[r2SCAN meta-GGA] CaTi₂O₄ (Cmcm, no. 63), lithium-for-titanium substitution (Li_Ti), substituted fraction x = 1/12: lattice constant a = 3.048 Å, lattice constant b = 9.708 Å, lattice constant c = 10.03 Å, mean distance from the doped site to its 6 nearest neighbours = 2.106 Å, change in volume per atom = -0.774 %
[r2SCAN meta-GGA] YNi2Zn3 (P6/mmm), neutral Y vacancy, 36-atom cell, from the pure elements: formation energy = 4.1 eV
[OFR2] ZrTiSi₄(010) surface (P-1, no. 2), 10.0 Å thick: work function = 3.8 eV
[HSE06 hybrid DFT] NiAs-type aluminum arsenide (P6₃/mmc, no. 194), manganese-for-aluminum substitution (Mn_Al), substituted fraction x = 1/18 (remark: doubtful): density of states within about 0.4 eV of the Fermi level = 0.156 states/eV per atom
[DFT (PBEsol)] ScNbC₂ (P6₃/mmc, no. 194) (remark: without LO-TO splitting): highest zone-center phonon frequency = 625 cm⁻¹
[DFT (PBEsol)] Pt₃In₂ (P6₃/mmc, no. 194), gallium-for-platinum substitution (Ga_Pt), substituted fraction x = 1/24: density of states within about 0.4 eV of the Fermi level = 0.265 states/eV per atom
[r2SCAN-L] BaAl₄O₇ (P6₃/m, no. 176): mean electron effective mass = 0.50 electron masses
[HSE06 hybrid DFT] Hf₃ZrFe₄ (P4/mmm, no. 123): calculated band gap = 0.0 eV
[rMS-RPBEl] TiTaMoRu (F-43m): density of states within about 0.4 eV of the Fermi level = 0.670 states/eV per atom
[DFT (PBEsol)] V₃CoNi₂(110) surface (P4/mmm, no. 123), 3.5 Å thick: surface energy = 2.9 J/m²
[HSE06 hybrid DFT] BaBe2ZnB2O6F2 (P-3), N substituting for O, 5.56% N: calculated widest gap near the Fermi level = 3.195 eV, calculated gap between filled and empty levels = 3.037 eV, net spin moment of the cell = 1 μB, largest spin moment on one atom = 0.498 μB
[r2SCAN+D3(BJ)] TaW3S4Se4 (Pmm2), neutral Se-on-S antisite (next to 1 Ta and 2 W), 24-atom cell: density of states within about 0.4 eV of the Fermi level = 0.252 states/eV per atom
[revTPSS] CsPS₃ (Immm, no. 71), neutral cesium vacancy (V_Cs), 40-atom supercell, referenced to the pure elements (remark: doubtful: it includes the strain energy of another functional's geometry): formation energy = 4.2 eV
[GAM] ZnMn3O7 (R-3), Ag substituting for Zn, 1 in 4 (remark: not the ground state): net spin moment of the cell = 35 μB, largest spin moment on one atom = 3.077 μB
[PET-OMat-S (machine-learned potential)] RuCo₈S₈ (I4/mmm, no. 139), chlorine-for-sulfur substitution (Cl_S) (4-fold site), substituted fraction x = 1/16: substitution energy = 1.1 eV
[r2SCAN+rVV10] Mg₇Zn₂Al₂(100) surface (C2/m, no. 12), 10.6 Å thick: density of states within about 0.2 eV of the Fermi level = 0.394 states/eV per atom
[BEEF-vdW] Ca₂Pt₂Ga (P-1, no. 2): density of states within about 0.4 eV of the Fermi level = 0.360 states/eV per atom
[BEEF-vdW] TaPt2Ni (Pmmn), Nb substituting for Ta, 1 in 8 (remark: doubtful: it includes the strain energy of another functional's geometry): substitution energy = 0.1 eV
[DFT (PBEsol)] Au₆AgIn₂ (P4₂/mnm, no. 136): lowest optical phonon at the zone centre (negative if imaginary) = 37.38 cm⁻¹
[MACE-MPA-0 (machine-learned potential)] La3IrNi2Sn3 (P-62m): elastic constant C44 = 53.76 GPa, Poisson's ratio (Hill average) = 0.296, longitudinal speed of sound in a polycrystal = 3.861 km/s, transverse speed of sound in a polycrystal = 2.079 km/s, elastic Debye temperature = 243.8 K
[HSE06 hybrid DFT] ZrCo₃Si₂ (P6/mmm, no. 191), neutral interstitial carbon atom (Cᵢ), 36-atom supercell, referenced to the pure elements (remark: doubtful: it includes the strain energy of another functional's geometry): formation energy = 1.3 eV
[rSCAN] MgPbSn₄Se₆ (P2/m, no. 10), neutral interstitial oxygen atom (Oᵢ), periodic cell with 24 atoms: calculated gap between filled and empty levels = 0.062 eV
[DFT (PBEsol)] BeHgZnS₃(100) surface (Imm2, no. 44), 3.7 Å thick: ionization potential = 5.4 eV
[HSEsol] strontium sulfide, thin (001)-oriented layer, thickness ≈ 15 Å: ionization potential = 5.3 eV
[vdW-DF3-opt2] Cd₂Hg₂MgZn₅Se₁₀ (Pm, no. 6) (remark: doubtful: it includes the strain energy of another functional's geometry): formation energy = -0.6 eV per atom
[DFT (PBEsol)] MgNi₆Ge₆(10-11) surface (P6/mmm, no. 191), 3.8 Å thick: work function = 4.6 eV
[DFT (PBEsol)] MgIr₄(110) surface (I4/m, no. 87), 4.3 Å thick: work function = 4.8 eV
[HISS+SOC] BaAlP2O8 (P-3m1): density of states within about 0.4 eV of the Fermi level = 0.431 states/eV per atom
[DFT (PBEsol)] Zr₄FeNiAs₂ (Pm, no. 6): volume = 17 Å³ per atom
[rigid-ion Morse (force field)] Ba₂SrTi₂O₇ (Cmmm, no. 65): shear modulus (Hill average) = 57.40 GPa, Young's modulus (Hill average) = 149.4 GPa, highest zone-centre vibration of the computed cell = 779.9 cm⁻¹, energy of mixing from Sr3Ti2O7 and Ba3Ti2O7 in the I4/mmm structure = 5.219 meV/atom, Poisson's ratio (Hill average) = 0.301, longitudinal speed of sound in a polycrystal = 5.964 km/s
[r2SCAN+SOC] TiPtCuAl(110) surface (F-43m, no. 216), 10.8 Å thick: surface energy = 1.8 J/m²
[r2SCAN meta-GGA] Bi₂Sb₄SeTe₈, 2D sheet (remark: doubtful): electron affinity = 4.3 eV